Simulation summary

Calculations on YCo2B2 (No. 139) with r²SCAN+SOC (remark: not checked against measurements) yield an electron-phonon coupling constant λ of 0.231, a transport electron-phonon coupling constant λ_tr (along a) of 0.231, a transport electron-phonon coupling constant λ_tr (along c) of 0.257 and a logarithmic average phonon energy ω_log of 32.4 meV.